PET-MAD-S 1.6 (machine-learned potential) predicts that rhombohedral ZrHfC₂ in R3̄m, rhombohedral ((0001) plane strained biaxially by +3%) has a strain-induced change in total energy of 32.07 meV atom⁻¹ and an average in-plane normal stress (+ tensile, − compressive) of 13.03 GPa.